DFT results

formula; case; functional; carbon-13 contact hyperfine coupling [MHz]; b(¹³C) (where A∥ = a + 2b) [MHz]; integrated spin magnetization in the atom's Voronoi volume [electrons]
4H-silicon carbide; pair made of a substitutional Sc impurity at the Si site and an interstitial O atom (Sc_Si–O_i), 4H polytype, charge 0, spin 1/2, on the quasi-cubic site of Si, about Cs symmetry, nucleus: C with 1 O at 1.36 Å, 2 Si at 1.83 Å and 1 Sc at 2.42 Å, with the most spin; DD-PBE0 on HSE06 geometries; 60.0; 59.1; 0.591